Simulation summary

Q: What does HSEsol give for the (11-20) surface of Zn2SSe [R3m] (3.9 Å film)?
A: The CBM depth below vacuum is 2.94 eV.

Task: estimate the DFT (PBE) result for monoclinic HgZnS2 [Cm].
Answer: cell parameter a 14.94 Å, b lattice parameter 4.011 Å and unit-cell edge length c 9.696 Å

Task: estimate the DFT (PBE) result for the (110) surface of Ta2GaAl [Pmmm] (4.6 Å film).
Answer: density of states N(E) averaged over approximately E_F ± 0.2 eV 0.723 states/eV per atom

Task: estimate the DFT (PBE) result for the (001) facet of monoclinic Ni2Cu3 [C2/m] (12.0 Å film).
Answer: avg. NN distance r_NN 2.469 Å, slab thickness between the outermost nuclei 10.98 Å and minimum distance between any two atoms 2.413 Å